* cubic inverse perovskite Ca3GeO, point defect As_O, 1 in 7: DFT-PBEsol energy of substitution 6.80 eV